DFT results

Ti-site-substituted BaTiO3 in the perovskite structure (5 Hf per 8 f.u.), one quasi-random cell, stress-free, space group Pm, pseudocubic axes a ≤ b ≤ c, single domain at 0 K and fixed strain; LDA (remark: the same calculation in r2SCAN+rVV10 missed its lab check; the cell is polar, so this may be a frozen ferroelectric's response); avg. static dielectric constant κ: 54.9; εs along a: 67.0; static relative permittivity along the b axis: 48.7; static εr along c: 49.0